Simulation summary

Compound	Space group	System	Theory	Remark	Result
the aqueous cleavage of the Ti-O bond of Ti(OH)3-OTi(OH)3 (a cluster model of TiO2) by HF	-	no further explicit waters, etchant at 1 mol/L, a path on which the metal first binds the new group	ωB97M-V/SMD//B3LYP-D4	this method missed its lab check; includes the metal's uptake of water; the metal may hold too few waters; forms with a further bridge, which can be much lower, were left out	Gibbs energy of the product complex relative to the separated reactants (25 °C) -13.2 kJ/mol
interstitial hydrogen close to the interface of a-HfO2 on 1L WS2	-	0.4 Å into monolayer WS2 from interface 2, bonded to 1 O in charge state +1 and to 1 Hf in charge state -1	HSE06+D3(BJ)	one site in one model	length of the H atom's shortest bond, to Hf (charge state -1) 1.928 Å; intrinsic atomic orbital (IAO) charge of the H atom (charge state -1) -0.41 e
otherwise clean GaP(110)	-	reaction CH3* + H* → CH4(g) (recombinative desorption) at two top atoms that face each other across a trough (Ga-CH3 and P-H), 1.25 nm² cell	transition-state theory on r2SCAN+rVV10	this method missed its lab check on barriers	log10 of the rate constant of crossing the barrier in s⁻¹ (400 °C) 3.1; log10 of the rate constant of crossing the barrier in s⁻¹ (550 °C) 4.7; log10 of the rate constant of crossing the barrier in s⁻¹ (700 °C) 5.8
GeSe2 glass	-	reaction Ge-Se + NH3 → Ge-NH2 + H-Se of one molecule with one Ge-Se bond, reactant state with the molecule at the site, one scissile bond of 2.4 Å picked for a low-energy TS, attacked Ge centre bearing 4 Se, departing Se bearing 2 Ge at 79° to the scissile bond	r2SCAN+rVV10	a learned potential made the glass	Bader charge of the attacked Ge 1.13 e; Bader charge of the leaving Se -0.53 e; Bader charge of the molecule's N -1.26 e; Bader charge of the transferred H 0.45 e
Li_Ru in a-Ru50Ti50	-	avg. over sites	r2SCAN	this method missed its lab check; a learned potential made the glass; only 2 sites gave a value; sites were chosen for an easy hop of the host's atom	activation energy of the vacancy hop relative to Ru's own (barrier difference less binding) -0.05 eV
SiH3N(CH3)2 adsorbed on Si-terminated IrSi(011) (axes b < a < c) precovered with 7.6 Cl per nm²	-	1.57 nm² cell	RPBE//rev-vdW-DF2	the same calculation in rev-vdW-DF2 missed its lab check on clean surfaces; it may split as it lands	adsorption energy (negative if bound) 0.17 eV
osmium	P63/mmc	vacancy-assisted calcium migration, substitutional on the Os site, paired with V_Os	PBEsol on r2SCAN geometries	the same calculation in r2SCAN missed its lab check on differences between solutes	activation energy of diffusion with equilibrium vacancies 5.73 eV; activation energy of diffusion at a fixed vacancy concentration 2.25 eV
pristine (010) facet of β-phase Ga2O3	-	surface Ga atom (bonded to 3 O, and to O of the adsorbate; 0.1 Å below the adsorbate-free surface's top heavy atom) beside intact adsorbed acetylacetone (enol), at a coverage of 0.73/nm²	r2SCAN+rVV10	the surface is metastable, as it has a lower form; at best metastable, as a reacted form is lower; a bond of the surface opens	shortest bond length Ga-O 1.76 Å; longest bond length Ga-O 1.87 Å; bond length Ga-O (to the adsorbate) 1.88 Å
ditantalum silicide	I4/mcm	free-standing [110] NW (diameter 0.48 nm), 10 atoms per unit cell, composition Ta6Si4, T = 300 K, transport along the wire axis	RPBE on rescaled r2SCAN geometries	not checked against measurements	ballistic conductance 1.73 G₀; ballistic conductance per cross-sectional area 0.715 ×10¹⁵ S/m²; ratio to the bulk's ballistic conductance per area 1.80; ratio to the bulk's conductivity (at the same constant relaxation time) 2.76; share of the ballistic conductance in the majority spin channel 58 %
c-BN	-	copper on the boron site, charge -1, spin 1/2, about Cs symmetry, nucleus: N with 3 B at 1.49 to 1.51 Å and 1 Cu at 1.81 Å, 1.81 Å from the atom with the most spin	HSE06	-	principal ¹⁴N hyperfine value (smallest in size) 2.19 MHz; principal ¹⁴N hyperfine value (middle in size) 2.28 MHz; principal ¹⁴N hyperfine value (largest in size) 19.4 MHz; core-polarization part of the isotropic ¹⁴N hyperfine coupling -5.14 MHz
shorted FeCAP made of (001)-oriented Pca21 ZrO2 and (111)-oriented, titanium-terminated TiN electrodes	-	8 cation planes thick, rock-salt TiN strained to fit the film, abrupt single-domain model, polarization counted from cubic fluorite, with 1/2 O added and 1/2 H added for each outermost cation at its top interface, at the top electrode	LDA on r2SCAN+rVV10 geometries	the same calculation in r2SCAN+rVV10 missed its lab check; a band edge is near the Fermi level in r2SCAN+rVV10, so carriers may spill into the film; electrons in the film probably pin an interface's barrier; includes any change in the interface's bonding	change in the electron barrier on polarization switching (pointing away from the electrode minus toward it) 0.11 eV
interstitial B at the Σ5 (210)[001] symmetric tilt grain boundary in fcc Cu	-	areal density of 1 B per 0.14 nm² of interface, extension normal to the interface at 0 K, in-plane cell vectors frozen, 30-site bicrystal, minimum width 3.6 Å, interfaces 12 Å apart, strain relative to the B-free bicrystal length, tensile stress positive	RPBE	-	normal stress (at 0% strain) -2.6 GPa; normal stress (at 3% strain) 2.6 GPa; normal stress (at 6% strain) 6.9 GPa; normal stress (at 9% strain) 10.3 GPa; normal stress (at 12% strain) 12.7 GPa; normal stress (at 15% strain) 14.2 GPa